AlPtTe4 [#12] by r2SCAN+rVV10 (remark: metallic, and in good metals electrons carry most of the heat) → bulk/shear modulus ratio 2.53, longitudinal wave velocity 3.14 km/s, shear-wave speed cs 1.60 km/s, average speed of sound 1.79 km/s, Debye temperature TD 180 K, glass limit of κ_lat 0.40 W/m-K
B2Br4Cl6N2P2 [#64] by r2SCAN+rVV10 → hole eff. mass (b direction) 5.7 m_0, mh* (∥ a) 7.7 m_0
C15H21NO2 [#2] by r2SCAN+rVV10 → shortest H–O bond length 0.99 Å, shortest H–N bond length 1.01 Å, shortest C–H bond length 1.08 Å, shortest C–O bond length 1.24 Å, shortest C–C distance 1.39 Å
La2Fe2C2N [C2/m] by DFT-r2SCAN → intraband plasma frequency 1.64 eV, rms Fermi velocity ⟨v_F²⟩^(1/2) 2.35 ×10⁵ m/s, product of electrical resistivity ρ and carrier mean free path λ 46.3 ×10⁻¹⁶ Ω m², lowest free-carrier plasma energy 1.31 eV, maximum plasma frequency 1.88 eV, ρ × λ (best axis) 37.5 ×10⁻¹⁶ Ω m²